Relaxed structures from a DFT study of Si(OEt)4 adsorbed on a free monolayer of WSe2

They can include metastable forms and reference structures, such as a clean host or a free molecule. Learned potentials proposed many of the starting structures, and made any amorphous part.

A slab (C8H20O4Se32SiW16), relaxed in r2SCAN+rVV10 with the first atom held:
81
Lattice="13.1999 0 0 -6.5999 11.4314 0 0 0 27" pbc="T T F"
Se 1.65 0.953 5
Se 4.955 0.953 5.006
Se 8.252 0.955 5.013
Se 11.549 0.954 5.01
Se -0.001 3.813 5.003
Se 3.302 3.814 5
Se 6.602 3.812 5.011
Se 9.9 3.811 5.012
Se -1.649 6.67 5.01
Se 1.652 6.672 5.004
Se 4.952 6.67 5.008
Se 8.251 6.669 5.011
Se -3.298 9.527 5.007
Se 0.003 9.528 5.01
Se 3.301 9.53 5.01
Se 6.599 9.527 5.01
W 0.002 1.909 6.668
W 3.302 1.908 6.663
W 6.601 1.907 6.675
W 9.902 1.907 6.678
W -1.648 4.764 6.672
W 1.652 4.765 6.666
W 4.948 4.764 6.671
W 8.251 4.765 6.676
W -3.299 7.623 6.674
W 0.004 7.622 6.672
W 3.302 7.623 6.671
W 6.601 7.621 6.675
W -4.948 10.48 6.669
W -1.649 10.479 6.672
W 1.652 10.481 6.677
W 4.951 10.481 6.675
Se 1.657 0.958 8.327
Se 4.946 0.955 8.334
Se 8.25 0.955 8.342
Se 11.556 0.956 8.34
Se 0.006 3.814 8.333
Se 3.294 3.809 8.332
Se 6.597 3.814 8.338
Se 9.902 3.813 8.341
Se -1.647 6.671 8.337
Se 1.656 6.666 8.334
Se 4.949 6.668 8.339
Se 8.252 6.67 8.34
Se -3.3 9.53 8.338
Se 0.001 9.526 8.339
Se 3.302 9.526 8.34
Se 6.603 9.528 8.337
H 0.43 2.144 10.775
H 4.442 4.499 10.884
H 0.286 6.662 10.918
H -1.345 4.743 10.982
H 5.494 2.228 11.086
H -5.936 11.116 11.177
O 1.296 4.98 11.438
H 2.119 0.555 11.698
C 0.28 5.942 11.742
C 0.31 1.719 11.78
H 6.513 3.48 11.814
C 4.411 3.933 11.824
C 1.055 0.409 11.896
H -0.762 1.574 11.945
C 5.559 2.955 11.898
O 3.177 3.214 11.895
C -1.089 5.311 11.88
H -1.846 6.087 12.019
Si 1.812 3.859 12.499
H 4.467 4.657 12.646
H -1.127 4.633 12.734
H 0.554 6.477 12.656
H 5.54 2.412 12.845
O 0.764 2.648 12.763
H -5.66 11.427 12.9
O 2.016 4.613 13.924
H 3.323 2.302 14.606
H 4.203 3.714 15.214
C 2.06 3.952 15.19
C 3.307 3.106 15.344
H 1.163 3.336 15.306
H 2.031 4.739 15.947
H 3.337 2.657 16.339

A slab (C8H20O4Se32SiW16), relaxed in r2SCAN+rVV10 with the first atom held:
81
Lattice="13.1999 0 0 -6.5999 11.4314 0 0 0 27" pbc="T T F"
Se 1.65 0.953 5
Se 4.951 0.951 5.002
Se 8.251 0.951 5.007
Se 11.549 0.952 5.005
Se 0.001 3.811 5.006
Se 3.301 3.811 5.005
Se 6.6 3.811 5.007
Se 9.9 3.81 5.007
Se -1.65 6.668 5.006
Se 1.652 6.667 5.009
Se 4.949 6.668 5.008
Se 8.251 6.668 5.007
Se -3.298 9.526 5.004
Se 0 9.525 5.008
Se 3.299 9.524 5.007
Se 6.599 9.526 5.003
W 0.002 1.903 6.667
W 3.302 1.903 6.667
W 6.598 1.904 6.669
W 9.901 1.905 6.672
W -1.651 4.763 6.671
W 1.652 4.761 6.672
W 4.95 4.763 6.672
W 8.25 4.762 6.671
W -3.299 7.623 6.67
W 0 7.618 6.671
W 3.3 7.62 6.674
W 6.6 7.622 6.67
W -4.949 10.48 6.667
W -1.651 10.481 6.671
W 1.651 10.478 6.672
W 4.949 10.479 6.669
Se 1.653 0.951 8.329
Se 4.949 0.955 8.337
Se 8.249 0.953 8.335
Se 11.554 0.952 8.336
Se -0.001 3.807 8.332
Se 3.302 3.804 8.336
Se 6.599 3.808 8.336
Se 9.9 3.81 8.336
Se -1.651 6.669 8.337
Se 1.65 6.666 8.339
Se 4.952 6.668 8.338
Se 8.25 6.669 8.334
Se -3.303 9.529 8.336
Se -0.001 9.524 8.332
Se 3.302 9.527 8.338
Se 6.601 9.53 8.328
H 0.512 1.981 10.9
H 7.902 8.624 10.881
H 1.775 4.154 10.983
H -1.706 9.469 10.984
H 0.226 11.079 11.029
O -4.955 10.605 11.244
H 5.728 9.796 11.34
O -2.333 11.356 11.522
O 2.429 1.679 11.606
C 7.795 9.331 11.711
C 1.131 2.258 11.763
C -1.567 10.186 11.802
C 1.269 3.758 11.865
H 0.284 4.225 11.936
C -0.111 10.568 11.933
Si 2.724 0.13 11.989
H 0.506 9.678 12.074
C 6.353 9.424 12.155
H 5.981 8.441 12.454
H -4.773 8.984 12.534
H 0.644 1.853 12.659
H 1.852 4.035 12.745
H -1.924 9.708 12.724
H 0.039 11.238 12.781
H 6.261 10.105 13.003
O -4.04 11.229 13.581
H 4.397 0.584 14.151
H 2.689 2.377 14.425
C 3.414 0.356 14.58
C 2.798 1.6 15.182
H -3.045 11.018 15.343
H 1.814 1.374 15.595
H 3.43 1.988 15.984

A slab (C8H20O4Se32SiW16), relaxed in r2SCAN+rVV10 with the first atom held:
81
Lattice="13.1999 0 0 -6.5999 11.4314 0 0 0 27" pbc="T T F"
Se 1.65 0.953 5
Se 4.95 0.956 4.997
Se 8.249 0.956 4.997
Se 11.549 0.955 4.999
Se -0.003 3.813 4.996
Se 3.3 3.813 4.996
Se 6.601 3.813 4.997
Se 9.898 3.813 5.001
Se -1.653 6.67 4.998
Se 1.65 6.673 4.994
Se 4.952 6.672 4.999
Se 8.249 6.672 5.001
Se -3.301 9.529 5
Se -0.001 9.53 4.996
Se 3.301 9.529 4.997
Se 6.6 9.528 5
W 0 1.909 6.661
W 3.3 1.907 6.661
W 6.6 1.909 6.663
W 9.898 1.907 6.664
W -1.651 4.765 6.663
W 1.647 4.768 6.657
W 4.952 4.765 6.661
W 8.248 4.766 6.665
W -3.3 7.624 6.665
W 0 7.623 6.659
W 3.3 7.623 6.662
W 6.6 7.624 6.666
W -4.951 10.481 6.665
W -1.65 10.484 6.662
W 1.65 10.482 6.66
W 4.95 10.481 6.664
Se 1.649 0.956 8.328
Se 4.95 0.959 8.326
Se 8.245 0.952 8.328
Se 11.552 0.958 8.325
Se 0.001 3.814 8.326
Se 3.296 3.817 8.318
Se 6.601 3.812 8.331
Se 9.899 3.812 8.33
Se -1.648 6.672 8.328
Se 1.649 6.671 8.325
Se 4.948 6.669 8.328
Se 8.25 6.671 8.331
Se -3.3 9.531 8.329
Se 0.002 9.527 8.322
Se 3.298 9.529 8.327
Se 6.599 9.53 8.331
H -1.541 10.705 10.672
H 3.247 2.044 10.869
H 4.828 4.016 10.868
H 10.125 0.056 11.026
H 8.795 2.188 10.98
H -2.215 8.407 11.35
O 5.839 2.353 11.44
H -0.224 9.89 11.527
C -1.236 10.293 11.643
H 11.043 1.411 11.704
C 4.796 3.297 11.692
C 3.438 2.633 11.77
C 10.171 0.77 11.851
C 8.908 1.595 11.896
H 2.651 3.386 11.86
O 7.789 0.716 12.024
C -2.202 9.219 12.08
H -3.213 9.621 12.165
Si 6.324 1.229 12.509
H 3.378 1.964 12.631
H 5.014 3.839 12.618
O -1.217 11.34 12.614
H 8.932 2.294 12.741
H 10.301 0.211 12.779
H -1.908 8.811 13.048
O 6.299 1.947 13.966
H 8.114 0.059 14.756
H 5.679 0.411 15.204
C 6.376 1.255 15.214
C 7.785 0.782 15.505
H 8.48 1.623 15.502
H 6.042 1.962 15.977
H 7.827 0.303 16.486

The free adsorbate (C8H20O4Si), relaxed in r2SCAN+rVV10:
33
C8H20O4Si
Si -0.283 0.179 0.012
C -3.023 -1.359 -1.318
C -2.845 0.066 -0.837
O -1.499 0.51 -1.012
H -2.408 -2.045 -0.733
H -2.736 -1.446 -2.368
H -4.067 -1.664 -1.22
H -3.128 0.159 0.216
H -3.473 0.747 -1.415
C 0.992 0.993 3.042
C -0.163 0.071 2.71
O -0.828 0.475 1.513
H 1.456 0.693 3.984
H 1.751 0.96 2.259
H 0.643 2.022 3.143
H 0.183 -0.962 2.605
H -0.914 0.096 3.503
C 1.118 -3.417 -0.851
C 0.852 -1.961 -1.146
O 0.227 -1.364 -0.008
H 1.77 -3.517 0.017
H 0.185 -3.942 -0.641
H 1.6 -3.896 -1.705
H 1.784 -1.43 -1.365
H 0.196 -1.858 -2.019
C 2.254 3.045 -0.983
C 0.89 2.51 -0.618
O 0.978 1.094 -0.45
H 2.606 2.59 -1.909
H 2.212 4.127 -1.122
H 2.975 2.824 -0.196
H 0.534 2.967 0.313
H 0.159 2.735 -1.402
